{"compound": "Al(iPr-amd)Cl adsorbed on Al/Cu-terminated θ-CuAl2(101)", "system": "iPr-amd: N,N'-diisopropylacetamidinate", "method": "rev-vdW-DF2", "longest C-N bond length within the adsorbate [Å]": 1.51, "Al-Cl bond length within the adsorbate [Å]": 2.14}